Calculated properties

* TiAuAg2 (I4/mmm): AM05+SOC net magnetic moment μ 0.05 μ_B/atom
* TiV2SiC4 (P3m1): r2SCAN average volume per atom 11.5 Å3/atom
* TaPd2Ni (P4/mmm), -1.2% biaxial strain in the (001) plane: r2SCAN density of states within about 0.2 eV of the Fermi energy 1.167 states/eV per atom, average band velocity magnitude at EF 2.104 10⁵ m/s, spin polarisation near the Fermi level 50.32 %, maximum local spin moment 0.334 Bohr magnetons, strain energy Es 4.315 meV per atom, ⟨σ∥⟩ (tension positive) -4.100 GPa
* MgPd2Sb (Fm-3m): r2SCAN-L average volume per atom 17.4 Å3/atom